| Compound | Symmetry | Method | Result |
|---|---|---|---|
| RbCr₂SbO₆ | #63 | r2SCAN+U | V/N 16.0 Å3/atom |
| ScNiGeH | #129 | DFT-r2SCAN | computed band gap 0.00 eV |